r²SCAN predicts that O_i near the a-HfO₂/a-InGaZnO₄ interface (6.1 Å into the amorphous InGaZnO4 from interface 1, bonded to 1 In + 1 O + 1 Zn at charge 0, bonded to 3 Ga + 1 In at charge -2) (remark: one site in one model; shallow levels aren't counted) has a lowest-formation-energy charge state with the Fermi level at the valence band edge of amorphous InGaZnO₄ of 0.00 e and a stable charge state at the CBM of amorphous InGaZnO₄ of -2 e.
r²SCAN+rVV10 gives one CO molecule in TiSi₂O₆ with an amorphous structure (at one cell's bottleneck, in a ring of 3 Ti, 3 Si and 6 O atoms, centred 2.06 Å from the nearest atom of the undisturbed glass, closest contact C to O 2.52 Å, at the transition state) (remark: a learned potential made the glass) a QTAIM charge of the molecule of -0.04 e, an intramolecular bond distance of 1.141 angstrom, a displacement of the most displaced atom of the amorphous host of 0.50 angstrom and an energy cost of deforming the glass of 0.46 eV.
PBEsol ΔSCF on r²SCAN+rVV10 geometries gives a C atom (bonded to H and 2 C, and to Ir of the surface; one of 4 alike) of intact adsorbed benzotriazole on bare Ir(111) (coverage 0.98 per nm²) (remark: not checked against measurements) a core-level C 1s binding-energy shift (relative to C bonded to H and 2 C in gaseous benzotriazole, a mean over 4 such atoms, after adding the adsorbate-free surface's work function) of -0.55 eV.
optB88-vdW//rev-vdW-DF2 gives the reaction HI* → H* + I* on Ru(0001) precovered with 1.3 cod per nm² (1.59 nm² cell, cod: 1,5-cyclooctadiene) (remark: the same calculation in rev-vdW-DF2 missed its lab check on clean surfaces' barriers; any barrier to entering the layer is left out; the saddle is mainly another motion than the bond's breaking) an apparent activation energy relative to the gas-phase reactant of -0.50 eV.
HSE06 predicts that Si on Ga's site with added H near the interface of Al2O3 on GaN(0001) (interface 1 (Al₂O₃ on Ga-polar GaN(0001)), 3.5 Å into the GaN) (remark: one site in one model; the passivant doesn't stay bonded at the defect; this method missed its lab check) has an A_iso(69Ga) of the atom with the highest spin population, q = +1 of 1681.9 MHz.
rev-vdW-DF2 gives adsorbed chlorine atoms on the Al-terminated D0₂₃-ZrAl₃(110) surface (1.47 nm² surface supercell) (remark: the surface itself rearranges; at best metastable in rev-vdW-DF2; may be far too high, as forms that rebuild the surface were set aside) a work function at an adsorbate density of 11.6 nm⁻² of 5.23 eV and a layer-averaged Bader charge of the adsorbates at a surface density of 11.6 nm⁻² of -0.82 e.
rev-vdW-DF2 gives atomic I adsorbed on Ni/Si-terminated NiSi(111) precovered with 1.9 dmap per nm² (1.54 nm² cell, dmap: 1-dimethylamino-2-propoxide) (remark: this method missed its lab check on clean surfaces; the layer has a lower arrangement that the search missed) an adsorption energy ΔE_ads (exothermic negative) of -2.95 eV.
DD-PBE0 on HSE06 geometries gives the oxygen–hydrogen complex (O_P–Hᵢ) in zincblende GaP in F4̄3m, #216 (charge +1, spin 1/2, about Cs symmetry, nucleus: Ga with 4 P at 2.35 to 2.36 Å, 3.73 Å from the atom with the most spin, mean of 2 alike) (remark: this charge is never the stable one) a site spin magnetisation (Voronoi-cell integration) of 0.019 electrons.
LDA on PBEsol geometries predicts that randomly placed Cr atoms on W sites in W in Im-3m (25.0 per 100 lattice sites) has a density of states at the Fermi level of 0.57 states/(eV atom).
CCSD(T)//ωB97X-D3(BJ) predicts that gaseous BCl(NMe2)2 (name: chlorobis(dimethylamino)borane) (remark: not checked against measurements) has an adiabatic ionization potential of 8.02 eV.
optB86b-vdW predicts that monolayer boron phosphide on a polar monolayer of α-In2Se3-type Ga2Se3 (2×2 on √3×√3 cells, rotated by 30°, the polar layer strained to fit, the polar layer's dipole away from boron phosphide, which lies on its sixfold side) (remark: not checked against measurements) has a valence band offset (boron phosphide's edge minus the polar layer's) of 0.348 eV, a valence band edge of boron phosphide relative to the vacuum below the polar layer of -4.432 eV, a conduction band offset (boron phosphide's edge minus the polar layer's) of 0.791 eV and a conduction band edge of boron phosphide relative to the vacuum below the polar layer of -2.987 eV.
DD-RSH-CAM predicts that an iron interstitial defect (Feᵢ) in luzonite AlGa₃As₄ (chemically ordered alloy) has a Fe–As nearest-neighbour bond length for charge +2 of 2.52 angstrom, a Fe–Ga nearest-neighbour bond length for charge +1 of 2.58 angstrom and a Fe–Al nearest-neighbour bond length for charge 0 of 2.57 angstrom.
PBE0-D3(BJ) on r²SCAN+rVV10 geometries gives one CO molecule in GeS₂ with an amorphous structure (at the bottleneck of one simulation cell, centered 2.21 Å from the nearest atom of the unperturbed glass, shortest guest–host contact C···S 2.79 Å) (remark: not checked against measurements; a learned potential made the glass) a percolation barrier for permeation through the glass, measured from the free gas of 0.51 eV and an activation energy for diffusion, from the most stable site to the top of the easiest path through the glass of 0.77 eV.
r²SCAN+rVV10 gives the etch step (*N)2(*NH)SiH + HF(g) → (*N)2(*NH)SiF + H2(g) (HF replacing H) on (0001) face of beta-Si₃N₄ carrying 6.0 NH₂ and 6.0 NH groups per square nanometer (1.50 nm² supercell) (remark: this method missed its lab check on barriers) an activation energy Ea with respect to the adsorbed reactant state of 1.80 eV.
RPBE predicts that a 2-atom Nb cluster on bare ZrN(100) (lowest form found, unreacted with the surface) (remark: the same calculation in r2SCAN+rVV10 missed its lab check) has an average adatom–adatom binding energy per atom of the cluster, isolated-adatom reference (positive = attractive) of 1.03 eV, an energy to remove one atom from the cluster as an isolated adatom of 2.07 eV, an energy per metal atom referenced to the bulk phase of the metal of 1.94 eV and an Eb/n relative to isolated gas-phase atoms (positive = bound) of 4.45 eV.
binary-encounter-Bethe (BEB) theory on G0W0 levels//ωB97X-D3(BJ) gives gaseous GeMe(NH2)3 (name: triamino(methyl)germane) (remark: not checked against measurements) a Maxwellian electron-impact ionization rate coefficient at Te = 2 eV of 4.4e-16 m³/s, a Maxwellian electron-impact ionization rate coefficient at Te = 3 eV of 3.4e-15 m³/s, a Maxwellian electron-impact ionization rate coefficient at Te = 5 eV of 2.1e-14 m³/s and a Maxwellian electron-impact ionization rate coefficient at Te = 10 eV of 1.1e-13 m³/s.
RPBE ΔSCF on r²SCAN+rVV10 geometries gives an N atom (bonded to 2 H and C, and to Ru of the surface) of intact adsorbed EtNH2 on clean (110) surface of RuAl (coverage 1.00 × 10¹⁴ cm⁻²) (remark: its lab check passed, but had no case like this) a binding energy of the N 1s photoemission line (zero at the Fermi level, calibrated using one measured line) of 400.00 eV.
HSE06 gives the nitrogen–vacancy complex (N_B–V_B) in h-BN (at the measured lattice, charge 0, spin 1/2, about Cs symmetry, nucleus: B with 3 N at 1.39 to 1.49 Å, 1.39 Å from the atom with the most spin) (remark: in a test radical the isotropic part was over 25% off the all-electron value) a smallest-magnitude ¹¹B A-tensor principal component of 1.78 MHz, an intermediate-magnitude principal value of the ¹¹B hyperfine tensor of 4.80 MHz, a boron-11 HFC principal value (largest in magnitude) of 21.2 MHz and a core spin-polarisation contribution to the ¹¹B Fermi contact term of -0.01 MHz.
DD-r²SCAN predicts that Ca on Al's site next to a vacancy of N in wurtzite AlN in P63mc (net spin 1 μB at charge +1 and 0 μB at charge 0) has a configuration coordinate displacement ΔQ for the +1/0 transition of 3.48 amu^½ Å and a largest shift in atomic position between the relaxed +1 and 0 charge states of 0.54 angstrom.
r²SCAN predicts that an O atom (bonded to 3 In and 1 Ga; 2.78 Å from the defect) at an O vacancy holding one H (charge -1; as H on metal; the missing O was bonded to 1 In and 2 Ga; nearest metals Ga at 1.5 Å, In at 1.6 Å, Ga at 2.3 Å, Ga at 3.3 Å and In at 3.4 Å) in amorphous In-Ga oxide (In:Ga = 1:2) (remark: such values missed their lab check; a learned potential made the glass; metals trap two of the electrons, and in HSE06 such forms are almost never as stable as charge +1) has a ¹⁷O NMR quadrupolar coupling parameter C_Q of 1.78 MHz and a ηQ of 0.47.
PBEsol ΔSCF on r²SCAN+rVV10 geometries gives a surface Ti atom (bonded to H and 8 Si, and to Si of the adsorbate; 0.1 Å below the adsorbate-free surface's top heavy atom) beside intact adsorbed SiH2(NHtBu)2 on bare, unpassivated (001) surface of the C54 polymorph of TiSi₂ (coverage 0.64 × 10¹⁴ cm⁻²) (remark: its lab check passed, but had no case like this; the thin slab distorts; the surface is metastable, as it has a lower form; at best metastable, as a reacted form is lower) a ΔBE(Ti 2p3/2) vs. the substrate peak of 0.38 eV.
r²SCAN gives a Zn atom (with a share of the trapped electrons; neighbours O at 1.99, 2.03 and 2.13 Å; nearest metal Zn at 2.67 Å; 1.44 Å from the defect) at an O vacancy (charge 0; the missing O was bonded to 4 Zn; nearest metals Zn at 1.4 Å, Zn at 1.6 Å, Zn at 1.7 Å, Zn at 2.3 Å and Zn at 3.1 Å) in a-In-Zn-O (cation ratio In:Zn = 1:2) (remark: such values missed their lab check; a learned potential made the glass; the sign means little, as η is near 1) a ⁶⁷Zn C_Q of 10.5 MHz and a ηQ of 0.87.
PBEsol on HSE06 geometries gives the arsenic–gallium complex (As_Ga–Ga_As) in cubic GaAs (charge +1, spin 1/2, about Cs symmetry, nucleus: As with 4 Ga at 2.45 to 2.46 Å, 3.97 Å from the atom with the most spin, mean of 2 alike) (remark: probably depends on the cell's size; sensitive to the k-mesh; the isotropic part lacks core polarization; in a test radical the isotropic part was over 25% off the all-electron value) an isotropic part of the ⁷⁵As hyperfine interaction of 5.87 MHz and a ⁷⁵As dipolar hyperfine coupling A_dip (A∥ = A_iso + 2A_dip) of 8.55 MHz.
rev-vdW-DF2 with spin-orbit coupling gives AbA BcB-stacked Janus bilayer WSSe (Se-W-S/S-W-Se) (under 8 GPa of vertical compressive stress, atomic planes lettered upward, capitals mark anions) (remark: not checked against measurements) an energy of the valence band top at the Gamma point measured from the vacuum level above of -4.376 eV, a layer-resolved VBM weight (layer 1, numbered bottom to top) of 45 %, a layer-resolved VBM weight (layer 2, numbered bottom to top) of 55 %, an energy of the conduction band bottom at 0.55 of the Γ-to-K line with the top-side vacuum level set to zero of -3.846 eV, a layer 1 character of the conduction-band minimum (bottom layer = 1) of 75 % and a layer 2 character of the conduction-band minimum (bottom layer = 1) of 25 %.